Simulation summary

| Compound | Space group | Method | Result |
|---|---|---|---|
| Mg2HfSiO6 | R3 | PBE | mass density 5.701 g/cm3; avg. NN distance rNN 1.895 angstrom; unit-cell edge length a 5.091 angstrom; c lattice constant 13.67 angstrom; mean distance d_avg of the 6 nearest atoms from the Hf site 2.094 angstrom |
| cubic GeTiO3 | Pm-3m, cubic | PBE | mass density 4.780 g/cm3; avg. NN distance rNN 2.102 angstrom; unit-cell edge length a 3.883 angstrom; mean distance d_avg of the 12 nearest atoms from the Ge site 2.745 angstrom |
| InGa3Sb3As | P3m1 | PBEsol | mass density 5.557 g/cm3; avg. NN distance rNN 2.607 angstrom; unit-cell edge length a 4.301 angstrom; c lattice constant 14.25 angstrom; mean distance d_avg of the 4 nearest atoms from the Sb site 2.682 angstrom |
| hexagonal MoReS4 | P-6m2, hexagonal | PBE+D3(BJ) | mass density 6.704 g/cm3; avg. NN distance rNN 2.398 angstrom; unit-cell edge length a 3.136 angstrom; c lattice constant 11.94 angstrom; mean distance d_avg of the 3 nearest atoms from the S site 2.398 angstrom |